First-principles data

gaseous P(iPr)3, name: triisopropylphosphine by ωB97X-D3(BJ) -> charge on the P atom from Hirshfeld population analysis (HPA) 0.10 e, least positive Hirshfeld charge on one isopropyl ligand -0.04 e, most positive Hirshfeld charge on one isopropyl ligand -0.03 e